When SnSc2CaO6 (R3) is calculated with MACE-MPA-0 (machine-learned potential), the lowest zone-center optical phonon frequency (negative if imaginary) is 164.4 cm⁻¹.